When MnSi (phase not stated) is measured, the saturation moment per atom is 0.2 μB (spontaneous moment). PBE predicts that MnSi (F-43m) has a magnetization M of 1.28 μ_B/atom.

PBE gives RuCrAs2 (No. 26) a magnetization M of 0.60 μ_B/atom.

WC gives Ru2CaSrO6 (No. 44) (uniaxial [100] strain of -1%) a magnetization M of 0.36 μ_B/atom.

PBEsol predicts that PdMn (No. 166) (remark: not the ground state) has a magnetization M of 2.10 μ_B/atom.

PBEsol gives Fe2NF (No. 160) a magnetization M of 0.78 μ_B/atom.

LDA+U predicts that Ruddlesden–Popper potassium tetrafluoronickelate(II) (+1.12% [100]/[001] shear strain) has a magnetization M of 0.00 μ_B/atom.

HSEsol predicts that NiLaO3 (No. 167) has a magnetization M of 0.20 μ_B/atom.

r2SCAN predicts that Mn3Rb4O6 (No. 2) has a magnetization M of 0.00 μ_B/atom.

PBE gives RuVO3 (No. 155) a magnetization M of 0.19 μ_B/atom.

PBEsol gives Al2CoTi (No. 225) a magnetization M of 0.34 μ_B/atom.

PBEsol gives CaMn2SbBi (No. 156) (uniaxial [11-20] strain of -0.8%) a magnetization M of 0.00 μ_B/atom.

HSE06 gives Al2TiLaO6 (No. 155) (constrained to the LaYAl2O6 lattice) a magnetization M of 0.10 μ_B/atom.